1L-SnSe in the SnS-type phase (uniaxial strain ε = -2% (zigzag), other in-plane axis fixed, optimized from a polar initial guess) was studied in DFT (PBEsol) (remark: not checked against measurements; it has no polar well), where its lattice parameter in the armchair direction equals 4.236 Å, its lattice parameter in the zigzag direction equals 4.152 Å, its out-of-plane distance Δz between the two surface atomic planes equals 2.72 Å, its metal off-centring along the armchair axis equals 0.001 Å, its 2D stress in the armchair direction (tensile positive) equals -0.68 N/m and its 2D stress σ along the zigzag direction (σ > 0 for tension) equals -1.11 N/m.

Within DFT-LDA, single-layer SnS with the SnS structure (+4% in-plane biaxial strain, relaxed starting from a polar phase) (remark: not checked against measurements) is found to have a lattice parameter in the armchair direction of 4.189 Å, a lattice parameter in the zigzag direction of 4.161 Å, an out-of-plane distance Δz between the two surface atomic planes of 2.73 Å, a metal off-centring along the armchair axis of 0.308 Å, an in-plane P_2D of 243 pC/m and a cation effective charge over the full polar displacement of 4.3 e.

Within DFT-LDA, an SnS-type monolayer of GeS (at +4% strain along the zigzag axis with the other axis held, relaxed from a polar start) (remark: not checked against measurements) is found to have a lattice parameter in the armchair direction of 3.965 Å, a lattice parameter in the zigzag direction of 3.864 Å, an out-of-plane distance Δz between the two surface atomic planes of 2.39 Å, a metal off-centring along the armchair axis of 0.341 Å, an in-plane P_2D of 328 pC/m and a cation effective charge over the full polar displacement of 4.6 e.

Within r²SCAN+rVV10, an SnS-type monolayer of SnTe (at +4% strain along the zigzag axis with the other axis held, relaxed from a polar start) (remark: not checked against measurements; another form is lower than the polar one) is found to have a lattice parameter in the armchair direction of 4.605 Å, a lattice parameter in the zigzag direction of 4.681 Å, an out-of-plane distance Δz between the two surface atomic planes of 2.98 Å, a metal off-centring along the armchair axis of 0.277 Å, an in-plane P_2D of 230 pC/m and a cation effective charge over the full polar displacement of 5.6 e.

Within DFT-LDA, 1L-GeSe in the SnS-type phase (-1% in-plane biaxial strain, relaxed starting from a polar phase) (remark: not checked against measurements) is found to have a lattice parameter in the armchair direction of 3.986 Å, a lattice parameter in the zigzag direction of 3.874 Å, an out-of-plane distance Δz between the two surface atomic planes of 2.65 Å, a metal off-centring along the armchair axis of 0.200 Å, an in-plane P_2D of 265 pC/m and a cation effective charge over the full polar displacement of 6.4 e.